## triclinic ZnIn₃PTe₂Se₂ (P1, No. 1)
r²SCAN results
V/N: 30 A^3/atom

## orthorhombic In₃GaAs₃Sb (Pmm2, No. 25)
r²SCAN results
remark: without LO-TO splitting
highest optical phonon frequency at Γ: 238 cm⁻¹

## tetragonal LaSn₂ intermetallic (I4₁/amd, No. 141)
GGA-PBEsol results
density of states within about 0.2 eV of the Fermi energy: 0.488 states/eV per atom

## orthorhombic Sr₃In₂SnGe (strontium indium tin germanide) (Imm2, No. 44)
HSE results
computed band-gap energy: 0.0 eV

## Sc2Mn2RuSn (C2/m)
rMS-RPBEl results
computed band-gap energy: 0.0 eV

## orthorhombic In₄AlP₄As (Imm2, No. 44)
HSE results
remark: doubtful: it includes the strain energy of another functional's geometry
E_f: -0.4 eV/atom

## rhombohedral SrCu₄P₂ (strontium copper phosphide) (R3̄m, No. 166)
r²SCAN results
lattice parameter along the a axis: 4.033 Å
cell parameter along the c axis: 23.30 Å
ρ: 6.128 g/cm³
mean nearest-neighbour (NN) spacing: 2.449 Å

## monoclinic RhScBr₆ (rhodium scandium bromide) (C2, No. 5)
rVV10 results
V/N: 28 A^3/atom